When monoclinic TiGeTe6 [C2/m, no. 12] is calculated with r2SCAN+rVV10, the volume per atom is 29.8 Å³/atom. We ran HSE06 on Ba4CaTi5O15 [P4/mmm] and found that its computed band-gap energy is 3.20 eV. We ran r²SCAN on tetragonal Ca2BeSi2O7 [P-42_1m, no. 113] and found that its clamped-ion permittivity ε_∞ computed with the r2SCAN functional is 2.85. We ran PBEsol on cubic Ni2Zn11 [I-43m, no. 217] and found that its modulus of elasticity in shear is 53 GPa and its Young's modulus (Y) is 139 GPa.